Computed values

Task: estimate the rev-vdW-DF2 result for Cu-doped Ru(10-11) (one substitutional dopant, site 0.3 Å below the surface).
Answer: height h of Cu above the top atoms of the bare surface -0.23 Å, off-center displacement of Cu 0.07 Å, distance between Cu and the closest Ru atom 2.62 Å, Bader charge on Cu 0.02 e and max. host atom displacement 0.06 Å